First-principles data

With SevenNet-l3i5 (machine-learned potential), we obtain for In2AlGaSe4 (P1, #1) an energy of formation of -0.56 eV per atom.
Calculations on ZnAl2GeN4 (Pm, #6) with DFT (r2SCAN) (remark: without LO-TO splitting) yield a top optical phonon of 823 cm⁻¹.
Calculations on Cs2KRbAu2P2 (Pm, #6) with HISS+SOC yield a calculated smallest direct gap of 1.487 eV.
Calculations on CdO (Fm-3m, #225) (-1.6% [001] uniaxial strain) with DFT (r2SCAN) yield an energy relative to the unstrained cell of 1.589 meV/atom, a uniaxial stress, positive in tension of -2.490 GPa and a density of states within about 0.2 eV of the Fermi level of 0.042 states/eV per atom.
With DFT-PBEsol, we obtain for Na2CaSnCl6 (R3, #146) (remark: without LO-TO splitting) a top optical phonon of 231 cm⁻¹.
With DFT-PBEsol, we obtain for Ta2MoPd (P4/mmm, #123) an elastic constant C13 of 177.9 GPa, an elastic constant C33 of 303.4 GPa, an elastic constant C44 of 79.63 GPa, a Drude plasma energy (mean over directions) of 5.420 eV, a Drude plasma energy (in the basal plane) of 5.094 eV and a Drude plasma energy (along c) of 6.018 eV.
With DFT-PBEsol, we obtain for MgTi2W (P4/mmm, #123) a density of states within about 0.2 eV of the Fermi level of 1.037 states/eV per atom, a mean Fermi velocity of 2.630 10⁵ m/s, a shear modulus (Hill average) of 49.28 GPa, a Young's modulus (Hill average) of 126.8 GPa, an elastic constant C11 of 207.4 GPa and an elastic constant C12 of 85.53 GPa.
With PET-OMAD-S (machine-learned potential), we obtain for Ta3W4Ru (Pmm2) a volume of 16.4 Å³ per atom.